Simulation summary

cubic Ga$_2$Sc$_6$N in #225, +1% biaxial strain in the (001) plane, other dimensions held | DFT (PBEsol) | DOS near E$_F$ (about ±0.2 eV) 0.840 states/eV per atom | energy relative to the unstrained structure 2.367 meV per atom | mean in-plane normal stress in the tension-positive convention 1.927 GPa
rhombohedral Hf$_2$InC (hafnium indium carbide) in #160 | mBEEF | DOS near E$_F$ (about ±0.2 eV) 0.236 states/eV per atom | Fermi-surface average of v$_F$ 6.433 10⁵ m/s
tetragonal ordered In$_{0.25}$Al$_{0.75}$Sb in #139 | MS1 | DOS near E$_F$ (about ±0.2 eV) 0.520 states/eV per atom
cubic TiHf$_3$CN$_3$ in #221, on the lattice of Hf3ZrCN3 | r2SCAN+SOC | DOS near E$_F$ (about ±0.2 eV) 0.378 states/eV per atom
rhombohedral TiZr$_2$Te$_6$ in #148 | LDA+SOC | DOS near E$_F$ (about ±0.2 eV) 0.457 states/eV per atom
orthorhombic Mo$_2$NbC in #63 | DFT-LDA | DOS near E$_F$ (about ±0.2 eV) 0.616 states/eV per atom
Ta3Rh in Fm-3m | hybrid DFT (HSE06) | DOS near E$_F$ (about ±0.2 eV) 0.318 states/eV per atom | Fermi-surface average of v$_F$ 4.231 10⁵ m/s
CaCu4As2 in R-3m | hybrid DFT (HSE06) | DOS near E$_F$ (about ±0.2 eV) 0.116 states/eV per atom
Ba2SrCa in Cmmm | OFR2 | DOS near E$_F$ (about ±0.2 eV) 1.313 states/eV per atom
orthorhombic MoGe in #63 | HSE12 | DOS near E$_F$ (about ±0.2 eV) 0.311 states/eV per atom | Fermi-surface average of v$_F$ 4.597 10⁵ m/s
tetragonal Fe$_2$YSiP in #107 | TM | DOS near E$_F$ (about ±0.2 eV) 0.538 states/eV per atom
cubic PbCuPtMg in #216 | WC | DOS near E$_F$ (about ±0.2 eV) 0.286 states/eV per atom | Fermi-surface average of v$_F$ 8.048 10⁵ m/s